Computed values

formula & space group & system & theory & remark & result \\
\hline
unsupported w-AlN(10-10) film (P6_3mc, 6 cation layers) & - & 2×1 lateral supercell (A = 31 Å²), top and bottom surfaces each carrying 3 H$_{2}$O & r²SCAN+rVV10 & not checked against measurements & polar displacement at the film center normalized to the bulk value (along the bulk polar direction) 100 %; magnitude of the lateral cation–anion polar displacement at the film's mid-thickness 0.588 angstrom; out-of-plane cation–anion polar displacement magnitude δ$_{⊥}$ at the film center 0.000 angstrom \\
H$_{2}$O_ads + O_ads → 2 OH_ads on the (111) surface of copper & - & - & optB88-vdW//rev-vdW-DF2 & not checked against measurements & reaction energy with each species adsorbed separately -0.56 eV \\
non-crystalline In-Ga oxide of metal composition In:Ga = 1:5 & - & O atom (bonded to 2 In and 1 Ga; 3.58 Å from the defect) at an O vacancy holding one H (charge +1; as H on metal; the missing O was bonded to 1 In and 3 Ga; nearest metals Ga at 2.0 Å, In at 2.3 Å, Ga at 2.4 Å, Ga at 2.9 Å and In at 3.6 Å) & LAK on r²SCAN geometries & such values missed their lab check; a learned potential made the glass & ¹⁷O quadrupolar coupling constant C_Q 5.08 MHz \\
Cl on Se's site in free-standing monolayer MoSSe (Janus 2H) & - & - & rev-vdW-DF2 & a further charge may be stable & most stable charge state for E$_{F}$ at midgap 1 e \\
the reaction NH* + O* → OH* + N* on Co/Si-terminated CoSi(100) & - & - & harmonic transition-state theory on optB88-vdW//rev-vdW-DF2 & the same calculation in rev-vdW-DF2 missed its lab check on barriers & log10 of the forward reaction rate per site in s⁻¹ at unit coverages and 200 °C 2.6; log10 of the forward reaction rate per site in s⁻¹ at unit coverages and 300 °C 4.4; log10 of the forward reaction rate per site in s⁻¹ at unit coverages and 400 °C 5.7; log10 of the site-normalized backward rate constant in s⁻¹ at unit coverages, 300 °C 8.5 \\
wurtzite GaN alloyed with Ca and Ge at 8.33% and 8.33% of the cation sites, respectively & - & zero external stress, random alloy modelled by one Ga$_{40}$Ca$_{4}$Ge$_{4}$N$_{48}$ SQS & HSE06 & the same calculation in r2SCAN+rVV10 missed its lab check & optical dielectric constant normal to the c-axis 5.16; ε$_{∞}$ parallel to c 5.29 \\
bare (110) face of molybdenum & - & MoCl5 adsorbed on a full inhibitor layer of butyl(dimethylamino)dimethylsilane (bound by SiMe2(nBu)(NMe2) → SiC8H20N* + ½ H2; 2.0 per nm²), less one molecule per cell,, A = 1.54 nm² per cell & r²SCAN+rVV10 & not checked against measurements & adsorption energy for molecular (undissociated) adsorption, negative if favourable -6.77 eV \\
gaseous AlBrI2⁻ & - & doublet, anion of: bromodiiodoaluminium & ωB97X-D3(BJ) & - & Al–Br distance 2.350 angstrom; central atom–ligand distance d(Al–I) 2.571 angstrom; angle subtended at Al by Br and I 108 deg; angle between two Al–I bonds 107 deg \\
gas-phase reaction BiH2(nPr) → BiH2 + nPr & - & - & ωB97M-V//PBE0-D3(BJ) & not checked against measurements & bond-breaking enthalpy at 298 K 191.3 kJ mol⁻¹; ΔG$_{r}$ at 298 K and 1 bar 139 kJ mol⁻¹; ΔG$_{r}$ at 500 K and 1 bar 103 kJ mol⁻¹; ΔG$_{r}$ at 700 K and 1 bar 67 kJ mol⁻¹ \\
[1-100] symmetric tilt grain boundary with (11-27) boundary plane in hcp Zr & - & - & PBEsol & not checked against measurements; may depend on the cell's size; the boundary is a wide layer & work of separation (W$_{sep}$) 3.26 J m⁻² \\
non-crystalline Ga-Zn oxide of metal composition Ga:Zn = 5:1 & - & O atom (neighbours Ga at 1.83 Å (which has 3 O), Zn at 1.93 Å (4 O), Ga at 1.95 Å (6 O); 2.91 Å from the defect) at an O vacancy holding one H (charge 0; as H on metal; the missing O was bonded to 3 Ga; nearest metals Ga at 1.9 Å, Ga at 1.9 Å, Ga at 2.0 Å, Ga at 3.6 Å and Zn at 3.7 Å) & HSE06 on r²SCAN geometries & a learned potential made the glass; this form is never the stable one in HSE06 & s-projected atomic spin population (PAW sphere) 0.013 electrons; p-projected spin density integrated over the atomic PAW sphere 0.124 electrons \\
aqueous cleavage of the Si-Si bond of SiH(OH)-SiH2 in the ring SiH(OH)(SiH2)3 (a cluster model of amorphous silicon) by HF2⁻ & - & associative pathway, 3 additional explicit waters, etchant concentration 1 mol/L & ωB97M-V/SMD//B3LYP-D4 & this method missed its lab check & in vacuo electronic energy contribution to the free energy of activation at 25 °C -91.1 kJ mol⁻¹; continuum solvation component of the Gibbs free energy barrier at 25 °C 67.4 kJ mol⁻¹; zero-point energy contribution to the Gibbs free energy of activation at 25 °C 11.4 kJ mol⁻¹; thermal enthalpy component of the free energy barrier at 25 °C -1.7 kJ mol⁻¹; −TΔS contribution to ΔG‡ at 25 °C 57.2 kJ mol⁻¹ \\
Al$_{2}$O$_{3}$ in the amorphous state & - & one Ar atom, site of lowest insertion energy in one supercell, nearest atom of the unperturbed glass 2.3 Å from its center, tightest contact Ar–Al 2.47 Å & r²SCAN on r²SCAN+rVV10 geometries & not checked against measurements; a learned potential made the glass & solution energy E$_{sol}$ (gas-phase reference, negative = bound) 2.01 eV \\
CHCCHCHCHC on the Si-terminated IrSi(011) surface (axes b < a < c) & - & - & rev-vdW-DF2 & - & shortest C-Si distance (adsorbate C, surface Si) 1.80 angstrom; shortest C-Ir distance (adsorbate C, surface Ir) 2.10 angstrom; maximum C–C bond distance in the adsorbate 1.44 angstrom \\
[MoOF$_{3}$(H$_{2}$O)$_{2}$] in water & - & octahedral structure, 2S + 1 = 2 & ωB97M-V/SMD//B3LYP-D4 with 12 explicit outer waters & - & total charge on the outer waters from IAO population analysis 0.24 e \\
gaseous TaEt2 & - & - & ωB97M(2)//PBE0-D3(BJ) & - & energy of the quartet relative to the doublet 27.3 kJ/mol \\
amorphous In-Ga-Zn oxide (In:Ga:Zn = 10:1:1) & - & In atom (bonded to 5 O at 2.09 to 2.27 Å), defect-free, quenched sample 2 & LAK on r²SCAN geometries & such values missed their lab check, which had only other elements; a learned potential made the glass & ¹¹⁵In NQCC (C_Q) -122 MHz \\
TiC & #225 & interstitial magnesium diffusion & r2SCAN & not checked against measurements & E$_{m}$ (3D) 1.93 eV; E$_{sol}$ of Mg at the highest saddle point (μ_Mg = E$_{bulk}$) 9.57 eV; relative energy of the true interstitial configuration, referenced to the most stable configuration with the atom on a host site 0.64 eV; migration barrier for purely interstitial diffusion, without occupying a host lattice site 1.29 eV \\
amorphous In-Ga-Zn oxide (In:Ga:Zn = 3:2:1) & - & O atom (bonded to 3 In at 2.10 to 2.15 Å), defect-free, quenched sample 2 & HSE06 on r²SCAN geometries & such values missed their lab check; a learned potential made the glass & ¹⁷O quadrupolar coupling constant C_Q 4.91 MHz \\
surface reaction MoOI$_{4}$(a) → MoI$_{4}$(a) + O(a) on the Si termination of hexagonal MoSi$_{2}$(10-11) & - & - & RPBE//rev-vdW-DF2 & this method puts whole depositions too far uphill; the surface itself rearranges & reaction energy with each species adsorbed separately -0.64 eV \\
H-covered Si(001)-2×1, strained by −3.0% in its plane & - & reaction SiH4(g) + H* → SiH3* + H2(g) (exchange with a surface group; the molecule's Si atom gives one of its own H atoms to the leaving group, and takes the surface's) at a surface Si atom, 2.22 nm² cell & ωB97M-V//r²SCAN+rVV10 & not checked against measurements & E$_{ads}$ before reaction (negative = bound) -0.19 eV; reaction energy from separated reactants to separated products -0.09 eV; reaction energy ΔE, separated reactants → adsorbed products (before desorption) -0.15 eV; desorption energy of the gaseous product 0.06 eV \\
AlCl2I adsorbed on Al-terminated Al3Ti(110) & - & - & optB88-vdW//rev-vdW-DF2 & the same calculation in rev-vdW-DF2 missed its lab check & adsorption energy ΔE$_{ads}$ (exothermic negative) -2.18 eV; formation energy referenced to solid Al and gas-phase HCl, HI and H$_{2}$ -5.34 eV \\
adsorbed Si$_{2}$ on Al/Sc-terminated Al$_{3}$Sc(111) & - & - & r²SCAN+rVV10//rev-vdW-DF2 & the same calculation in rev-vdW-DF2 missed its lab check & energy of formation from SiH$_{4}$(g) and H$_{2}$(g) 0.05 eV \\
COH(ads) on β-Mo$_{2}$N(001) (Mo/N-term.) & - & - & rev-vdW-DF2 & this method missed its lab check & formation energy taking CH$_{4}$(g), H$_{2}$O(g) and H$_{2}$(g) as reference states 0.96 eV \\
distorted, bare (100) slab of cubic TaN & - & C atom (in C3H10NSi; bonded to 3 H and Si; one of 2 alike) of reacted SiMe3(NHSiMe3) (split into C3H10NSi (on Ta) and C3H9Si (on Ta)), surface coverage 0.65 nm⁻² & r²SCAN ΔSCF on r²SCAN+rVV10 geometries & its lab check passed, but had no case like this; the thin slab distorts; the surface is metastable, as it has a lower form; the slab is probably too thin, so it may be 0.4 eV off; other products may be lower; the hole is probably overscreened in this small cell; a charge-transfer final state, so the main line may lie higher & Fermi-referenced C 1s XPS binding energy calibrated to a single measured peak 285.27 eV \\
β-phase Si$_{3}$N$_{4}$ (0001) surface functionalized with NH$_{2}$ at 6.0 groups/nm² and NH at 6.0 groups/nm² & - & etch step (*N)2(*NH)Si(OH) + HF(g) + H2O(g) → (*N)2SiF(OH)···*NH2 + H2O(g) (HF adding across the Si-N back bond (to *NH), with H2O as the proton's relay), simulation cell of 1.50 nm² & r²SCAN+rVV10 & - & vibrational zero-point correction to ΔE‡ with respect to the pre-reaction adsorption complex -0.12 eV; ZPE correction to E$_{TS}$ (referenced to the separated reactants) 0.07 eV; zero-point energy correction to the co-adsorption energy of the two reactant molecules 0.19 eV; ΔE$_{ZPE}$ (separated reactants → separated products) 0.12 eV \\
a 3-layer stack of MoS2 in AbA BcB AbA stacking & - & sites lettered from the bottom, anions in capitals, doped by two symmetric gates, carriers at 300 K, atoms held fixed & r²SCAN+rVV10 & not checked against measurements; rough if the carriers fill a light pocket & Fermi level relative to the valence band maximum at a hole density of 3×10¹³ cm⁻² -84 meV; Fermi level relative to the valence band maximum at a hole density of 1×10¹³ cm⁻² -17 meV; Fermi level relative to the valence band maximum at a hole density of 0.3×10¹³ cm⁻² 25 meV; μ − E$_{CBM}$ at an areal electron density of 0.3×10¹³ cm⁻² -52 meV; μ − E$_{CBM}$ at an areal electron density of 1×10¹³ cm⁻² -17 meV; μ − E$_{CBM}$ at an areal electron density of 3×10¹³ cm⁻² 23 meV \\
polar o-phase (Pca21) ZrO$_{2}$ (101) film with 6 layers of metal ions and vacuum on both sides & - & polar along c, 1×2 lateral cell, O²⁻ excess on the positive face and equal deficit on the negative face, each 1 per 74 Å² & r²SCAN+rVV10 & not checked against measurements & ⟨d$_{bond}$⟩ in cation layer 1 from the P+ face 2.085 angstrom; ⟨d$_{bond}$⟩ in cation layer 2 from the P+ face 2.161 angstrom; ⟨d$_{bond}$⟩ in cation layer 3 from the P+ face 2.150 angstrom; ⟨d$_{bond}$⟩ in cation layer 4 from the P+ face 2.148 angstrom; ⟨d$_{bond}$⟩ in cation layer 5 from the P+ face 2.134 angstrom; ⟨d$_{bond}$⟩ in cation layer 6 from the P+ face 2.075 angstrom \\
F atom elimination from NbFCl$_{2}$ upon gas-phase electron capture to leave the NbCl$_{2}$⁻ anion & - & - & r²SCAN-D4//ωB97X-D3(BJ) & not checked against measurements; a ground state's spin is unsure & thermochemical threshold at 0 K 4.95 eV \\
MgO(100) (initially clean) + 0.7 HCl(ads) per nm² & - & surface area of 1.41 nm² per cell & r²SCAN+rVV10 & from a provisional projection & bond-averaged Cl-Mg ICOHP for added Cl atoms with Mg coordination number 1 -1.25 eV; mean chlorine–magnesium bond order (ICOBI) for added chlorine bound to 1 Mg 0.16 \\
dissociative electron attachment to gas-phase SiH$_{2}$F yielding F⁻ and SiH$_{2}$ & - & - & B2GP-PLYP-D3(BJ)//ωB97X-D3(BJ) & not checked against measurements & thermochemical threshold at 0 K 2.08 eV \\
O vacancy adjacent to the Si(001)/SiO$_{2}$ interface in model 2 & - & 1.4 Å into the Si from interface 1, total charge 0, reaction: Si-Si + H2 → Si-H + H-Si & RPBE & one path at one site in one model; may include a change elsewhere in the stack; not checked against measurements & apparent reaction barrier measured from the isolated neutral site and gaseous H$_{2}$ 2.44 eV; energy of the final state with respect to the neutral site plus free H$_{2}$ 0.76 eV \\